Simulation summary

a regular In-O bond near the interface of amorphous SiO2 on amorphous InGaZnO4 (model 2), 0.4 Å into the amorphous SiO2 from interface 1, total charge 0, reaction: among the atoms of In-O + HCl, a step that breaks In-O, In-O and In-O and forms In-O, In-O, In-Cl and Zn-O
functional: r2SCAN+rVV10
remark: one path at one site in one model; a more direct path may be much lower; an end point may not be fully relaxed; may include a change elsewhere in the stack; not checked against measurements
transition-state energy relative to the isolated neutral site and gas-phase HCl: 1.03 eV

regular Si-Si bonding site near the interface of Si(001) with Si4O5N2, 1.0 Å into the Si from interface 1, total charge 0, reaction: among the atoms of Si-Si + HCl, a step that breaks Si-Si and Cl-H and forms Si-H, Si-Cl and Si-H
functional: RPBE
remark: one path at one site in one model; a more direct path may be much lower; not checked against measurements
transition-state energy relative to the isolated neutral site and gas-phase HCl: 1.70 eV